First-principles data

With AM05, we obtain for SrCrMn2F8(100) in Cmmm (7.0 Å film) (remark: not the ground state; doubtful: it includes the strain energy of another functional's geometry) an E_surf of 0.35 J/m^2.
Calculations on the (100) surface of GaAlNAs in Pmn21 (6.9 Å film) with DFT-PBEsol yield an E_surf of 0.77 J/m^2.
Calculations on CaSn2S3(110) in I4/mmm (5.7 Å film) with HSEsol (remark: doubtful: it includes the strain energy of another functional's geometry) yield an E_surf of 0.16 J/m^2.
With r2SCAN+rVV10, we obtain for the (110) surface of Mg3Ir2Ag in P4/mmm (9.0 Å film) an E_surf of 1.78 J/m^2.
Calculations on the (100) surface of Ba8Au2P in C2/m (6.6 Å film) with DFT-HSE06 (remark: doubtful: it includes the strain energy of another functional's geometry) yield an E_surf of 0.32 J/m^2.
With rigid-ion Morse (force field), we obtain for the (100) surface of SrCaTi2O6 in I-42m (5.4 Å film) an E_surf of 1.34 J/m^2.
With PET-OMat-S (machine-learned potential), we obtain for MgPbF6(11-20) in R-3 (13.3 Å film) an E_surf of 0.65 J/m^2.
With vdW-DF2, we obtain for Ba4CaZn(101) in P4/mmm (8.0 Å film) (remark: doubtful: it includes the strain energy of another functional's geometry) an E_surf of 0.41 J/m^2.
Calculations on CsCuS(100) in Cmcm (7.9 Å film) with PET-OMat-S (machine-learned potential) yield an E_surf of 0.28 J/m^2.
Calculations on CdBiSb(11-20) in P3m1 (8.5 Å film) with DFT (LDA) (remark: doubtful: it includes the strain energy of another functional's geometry) yield an E_surf of 0.54 J/m^2.
Calculations on the (10-10) surface of MgAgCl3 in P-31m (17.0 Å film) with DFT-PBEsol yield an E_surf of 0.26 J/m^2.
With BEEF-vdW, we obtain for CsSnF2Br(010) in Cm (7.1 Å film) (remark: doubtful: it includes the strain energy of another functional's geometry) an E_surf of 0.15 J/m^2.